Calculated properties

Compound & Space group & System & Theory & Photodetector bandwidth [GHz] & Quantum efficiency η at λ = 193 nm [%] & Product of 3 dB bandwidth and QE [GHz] & Saturation current density J_sat [A/cm²] \\
\hline
TeO3 & R-3c & wavelength: 193, thickness: 2000, diameter: 80, bias: 5, gap: HSE06, bands: semilocal & a photodiode's simulation (drift-diffusion, with HSE06's gap and AMSET on r²SCAN's bands) & 4.38 & 100 & 4.38 & 331.9 \\